{"formula": "delafossite AgInO2", "sg": "R-3m", "xc": "r2SCAN", "theoretical band gap [eV]": 0.73, "lab value": "band gap 2.0 eV"}
{"formula": "Y4ZnAl3(110) slab", "sg": "P4/mmm, tetragonal", "case": "slab thickness = 10.0 Å", "xc": "LDA", "density of states within about 0.2 eV of the Fermi level [states/eV per atom]": 0.645}
{"formula": "Nb7C3N4", "sg": "P-6m2, hexagonal", "case": "P_N (site 2 of 2), P doping level: 8.33%", "xc": "HSE06", "density of states within about 0.4 eV of the Fermi level [states/eV per atom]": 0.364}
{"formula": "CrRh", "sg": "Cmmm", "case": "(100) surface, 5.7 Å film", "xc": "PBEsol", "surface energy [J/m2]": 3.02}
{"formula": "ordered CdS0.75Se0.25", "sg": "P-4m2, tetragonal", "case": "neutral V_Cd (next to 2 S and 2 Se), 32-atom simulation cell", "xc": "r²SCAN+D4", "remark": "doubtful: the moment doesn't fit the electron count, so bands are partly filled on this k-mesh", "net spin moment of the cell [μB]": 0.741, "largest spin moment on one atom [μB]": 0.172}
{"formula": "Zr2MoSi2", "sg": "P4/mbm, tetragonal", "case": "neutral V_Si, 30-atom simulation cell", "xc": "MS-PBEl", "density of states within about 0.4 eV of the Fermi level [states/eV per atom]": 0.463}
{"formula": "Rh2PtAl", "sg": "I-4m2, tetragonal", "case": "Pb_Al, substitution level 1/8", "xc": "PBEsol", "substitution energy [eV]": 2.54}
{"formula": "Ga5Al3N4P4", "sg": "R3m", "case": "neutral Ga-on-Al antisite (next to 3 N and 1 P), 48-atom cell", "xc": "r2SCAN", "mean outward shift of the defect site's first shell of neighbours [Å]": 0.060, "largest shift of a host atom [Å]": 0.067}
{"formula": "MgSc3In2", "case": "(110) film, about 8 Å thick, with Tl for the outermost In", "xc": "r2SCAN", "density of states within about 0.2 eV of the Fermi level [states/eV per atom]": 1.177}
{"formula": "ordered SnS0.25Se1.75", "sg": "Cm, monoclinic", "xc": "r²SCAN+D3(BJ)", "remark": "doubtful", "mean electron effective mass [m_e]": 0.34}
{"formula": "TaMoS4", "sg": "Pc, monoclinic", "xc": "r²SCAN+D3(BJ)", "volume [Å³/atom]": 18.5}
{"formula": "Sn2GeS2Se4", "case": "isolated sheet", "xc": "HISS", "ionization energy [eV]": 6.80}
{"formula": "V2MoAl", "sg": "Ama2, orthorhombic", "xc": "r2SCAN", "formation energy [eV/atom]": -0.23}
{"formula": "Pb3SnS4", "sg": "P-1, triclinic", "case": "neutral Pb_Sn, 32-atom simulation cell", "xc": "HSE06", "theoretical widest gap near the Fermi level [eV]": 0.568, "theoretical gap between filled and empty levels [eV]": 0.568}
{"formula": "Ba2SiSe3S", "sg": "P21, monoclinic", "xc": "r2SCAN", "volume [Å³/atom]": 29.9}
{"formula": "SrAgAuSnS4", "sg": "C2, monoclinic", "xc": "PET-OMat-S+D3(BJ) (machine-learned potential)", "volume [Å³/atom]": 23.9}
{"formula": "MgTi2C(11-20) slab", "sg": "R-3m, rhombohedral", "case": "slab thickness = 4.6 Å", "xc": "PBEsol+DMFT", "largest lasting moment of a d shell in the paramagnet [μB]": 0.211, "largest instantaneous moment of a d shell [μB]": 1.632, "mass enhancement of the quasiparticles": 1.158}
{"formula": "In5AlAs3Sb3", "sg": "Amm2", "xc": "r2SCAN", "remark": "doubtful: this method may have relaxed the cell to another structure than the given one", "density of states within about 0.4 eV of the Fermi level [states/eV per atom]": 0.358}
{"formula": "Sr3GeN3", "sg": "R-3", "xc": "PBEsol", "formation energy [eV/atom]": -0.74}
{"formula": "TiPd4Al3(11-20) slab", "sg": "R-3m, rhombohedral", "case": "slab thickness = 8.7 Å", "xc": "WC", "remark": "doubtful: it includes the strain energy of another functional's geometry", "surface energy [J/m2]": 1.59}
{"formula": "cubic Rb3Bi(110) slab", "case": "slab thickness = 9.5 Å", "xc": "HSE06", "theoretical band gap [eV]": 0.18}
{"formula": "Cs4In2SeCl9", "sg": "Cm", "case": "close pair", "xc": "r2SCAN", "remark": "doubtful: the cells may be in different spin or electronic states, so their differences needn't come from the stated change", "interaction energy of the pair (negative for attraction) [eV]": -2.273}
{"formula": "Sn3PbSSe2Te", "sg": "I4/mmm", "xc": "LDA", "remark": "doubtful: it includes the strain energy of another functional's geometry", "energy of mixing from Sn4SSe2Te and Pb4SSe2Te in the P4/mmm structure [meV/atom]": 1.145}
{"formula": "Ba5InGa2", "sg": "Fmmm, orthorhombic", "case": "Sn_Ga, substitution level 1/8", "xc": "r²SCAN+SOC", "substitution energy [eV]": -0.98}